First-principles data

Calculations on Y₂Ir₂In (Immm) with r2SCAN yield a reflectance (450 nm) of 46 %, a reflectance (550 nm) of 42 %, a reflectance (633 nm) of 47 % and a reflectance (650 nm) of 48 %.